compound; space group; case; theory; remark; result
α-cristobalite SiO2(101) with 4.9 Q³ silanols/nm²; -; "surface O atom (bonded to H and Si, and to Hf of the adsorbate; level with the adsorbate-free surface's top heavy atom) beside the adsorbed product of the step O-Hf(OMe)3* + H2O → O-Hf(OH)(OMe)2* + MeOH (earlier: Hf(OMe)4 monomer binds at O-H and loses OMe as MeOH), surface coverage 0.61 nm⁻²"; PBEsol ΔSCF on r2SCAN+rVV10 geometries; "its lab check passed, but had no case like this; the product may have lower forms"; "O 1s binding energy (referenced to the vacuum level of the adsorbate-free surface, calibrated to one measured line) 539.48 eV; ΔBE(O 1s) vs. the substrate peak 1.54 eV"
InGaZnO4; P2/m; Se on O's site, Ga and Zn ordered in rows, charge +3, spin 1/2, on the O site with 1 Ga and 3 In at a mean 2.15 Å, about C1 symmetry, nucleus: In with 6 O at 2.15 to 2.27 Å, 3.2 Å from the atom with the most spin; DD-PBE0 on HSE06 geometries; "this charge is never the stable one; the isotropic part lacks core polarization"; "¹¹⁵In isotropic hyperfine constant -50.9 MHz; axial hyperfine parameter b for indium-115 (with A∥ = a + 2b) -1.60 MHz"
monoclinic HfO2; P21/c; Re on Hf's site, net spin 0 μB at charge +3 and 1 μB at charge +2; DD-r2SCAN; such values missed their lab check; "vertical emission energy for recombination of a conduction band electron with the defect in charge state +3 4.11 eV; vertical optical transition energy for electron ionization at q = +2 5.97 eV"
Si(100)-2×1 fully covered by H–Si–Si–OH dimers with the same orientation along the row; -; "reaction O-[C3H9Si]* + Ru(EtCp)2 → O-Ru(EtCp)* + [C3H9Si]EtCp (Ru(EtCp)2 = bis(ethylcyclopentadienyl)ruthenium) at a full inhibitor layer of (dimethylamino)trimethylsilane (bound by SiMe3(NMe2) + H* → SiC3H9* + C2H7N; 3.4 per nm²), 1.18 nm² of surface per supercell"; rev-vdW-DF2//r2SCAN+rVV10; "not checked against measurements; crowded by its periodic images; from a constrained structure, not a true saddle"; activation energy Ea referenced to the adsorbed state 6.64 eV
reaction MoHCp(CO)3(g) + 10 N2O(g) → Mo(s) + 5 CO2(g) + 3 CO(g) + 3 H2(g) + 10 N2(g); -; -; RPBE//rev-vdW-DF2; this method missed its lab check, putting depositions too far uphill; "electronic energy change of the reaction, ΔE -21.49 eV; free energy of reaction, ΔGr, at 200 °C and a partial pressure of 1 bar for each gas -29.23 eV; free energy of reaction, ΔGr, at 300 °C and a partial pressure of 1 bar for each gas -30.63 eV; free energy of reaction, ΔGr, at 400 °C and a partial pressure of 1 bar for each gas -32.05 eV"
the reaction RhCl(CO)* → RhCl* + CO* on Rh(111); -; -; optB88-vdW//rev-vdW-DF2; this method puts whole depositions too far uphill; ΔE_rxn (species adsorbed separately) 0.50 eV
Cu_Ti point defect 1.3 Å beneath the Al-terminated (110) surface of γ-TiAl; -; indices given with respect to the four-atom unit cell; r2SCAN+rVV10 on rescaled rev-vdW-DF2 geometries; "the same calculation in rev-vdW-DF2 missed its lab check on pure metals; the slab may have a lower magnetic state"; "E_f(Cu_Ti) with respect to solid Cu and Ti 0.73 eV; ΔE_seg (this site minus the equivalent site at 4.2 Å depth) 0.07 eV"
bare (0001) face of ruthenium; -; "reaction Hf(NMe2)4 → C8H23HfN4* + H* (by C-H scission; Hf(NMe2)4 = tetrakis(dimethylamido)hafnium) at a full inhibitor layer of hexafluoroacetylacetone (enol) (bound by Hhfac → C5HO2F6* + ½ H2; 2.5 per nm²), less one molecule per cell,, 1.57 nm² slab cell, gas phase at 10 Pa"; transition-state theory on r2SCAN+rVV10; "not checked against measurements; with estimated vibrations"; "Arrhenius parameter Ea for the rate constant from the adsorbed state at 250 °C 0.17 eV; lg(A/s⁻¹) for the forward reaction of the adsorbed reactant, T = 250 °C 13.1; log10 of the first-order rate constant for reaction of the adsorbed species, in s⁻¹, at 250 °C 11.5; log10 of the backward rate constant (s⁻¹) at 250 °C 8.9; base-10 logarithm of the reactive sticking coefficient, 250 °C 0.0"